At the GGA-PBEsol level, the band of the O-H stretch of hydrogen-bonded OH bonded to Si (the lower in wavenumber of 2 such; one mode per cell) at the reacting site after the step O-H* + SiMe2(NMe2)2 → O-SiMe2(NMe2)* + HNMe2 on α-cristobalite SiO₂(101) with a single-silanol density of 4.9 nm⁻² (cell area 1.6 nm²) (remark: such values missed their lab check in r2SCAN+rVV10; the product may have lower forms) shows a harm. freq. of 1928 1/cm.
According to ωB97X-D3(BJ), gaseous AsClBr⁻ (singlet, anion of: bromochloroarsenic) (remark: a ground state's spin is unsure) has a harmonic vibrational frequency of mode 1 of 3 (ascending order) of 115 1/cm, a harmonic vibrational frequency of mode 2 of 3 (ascending order) of 257 1/cm and a harmonic vibrational frequency of mode 3 of 3 (ascending order) of 346 1/cm.
At the GGA-PBEsol level, the band of the bend of SiH bonded to two Si and Sn (the lower in wavenumber of 2 such; one mode per cell) at the reacting site after the step SiH4(g) → SiH3* + H* (at the two atoms of one dimer (bare Si and bare Sn)) on silicon (001) (clean, 2x1 reconstruction) (cell area 2.4 nm²) (remark: the product may have lower forms) shows a harm. freq. of 543 1/cm.
According to GGA-PBEsol, the band of the bend of NH bonded to two Si (the highest in wavenumber of 4 such; one mode per cell) at the reacting site after the step N-HfCl3* + NH3 → N-HfCl2(NH2)* + HCl (earlier: HfCl4 binds at N-H and loses Cl as HCl) on β-phase Si₃N₄ (0001) surface with areal densities of 6.0 NH₂/nm² and 6.0 NH/nm² (cell area 1.5 nm²) (remark: such values missed their lab check in r2SCAN+rVV10; the product may have lower forms) has a harm. freq. of 1267 1/cm.